Simulation summary

Mn9Ni3O16 (space group P1) by r2SCAN+U => formation energy -1.86 eV/atom